DFT results

| compound | space group | theory | cell volume per atom [Å³/atom] |
|---|---|---|---|
| MgLa2 | I4/mmm | vdW-DF3-opt2 | 32 |